formula; symmetry; case; functional; remark; result
LaRuIn; P-62m; -; PET-OMAD-S (machine-learned potential); -; "elastic constant C44 40.18 GPa; VRH Poisson's ratio 0.421"
CdI2-type calcium iodide; No. 164; nanosheet, number of layers: 1; HSE06+D3; -; "calculated E_g (direct) 5.618 eV; harmonic average of the effective mass of holes over crystal directions 0.582 mₑ"
RuAgO3; No. 47; neutral H at an interstitial site (H_i), 30-atom simulation cell; DFT-r2SCAN; -; density of states within about 0.4 eV of the Fermi energy 0.501 states/eV per atom
Fe3Pt2Ni; No. 123; -; EAM (force field); without LO-TO splitting; ω_max(Γ) 291 cm-1